formula & case & theory & remark & Co 2p3/2 binding energy (referenced to the Fermi level, calibrated to one measured line) [eV] \\
\hline
bare Co(0001) surface & surface Co atom (bonded to 9 Co, and to Ga of the adsorbate; level with the adsorbate-free surface's top heavy atom; one of 3 alike) beside reacted GaEt3 (split into C4H10Ga (on Co) and C2H5 (on Co)), coverage 1.19 × 10¹⁴ cm⁻² & RPBE ΔSCF on r2SCAN+rVV10 geometries & its lab check passed, but had no case like this; its calibration, in a metal, may not carry over; other products may be lower; about the mean of a spin-split line & 778.16 \\
CoSi$_{2}$(111) without adsorbates, its outer trilayer consisting of one Co plane between two Si planes & surface Co atom (bonded to 7 Si, and to Al of the adsorbate; 0.5 Å below the adsorbate-free surface's top heavy atom) beside reacted AlH3(NMe3) (split into C3H11AlN (on Co and Si) and H (on Co)), coverage 0.91 × 10¹⁴ cm⁻² & RPBE ΔSCF on r2SCAN+rVV10 geometries & its lab check passed, but had no case like this; its calibration, in a metal, may not carry over; other products may be lower & 778.69 \\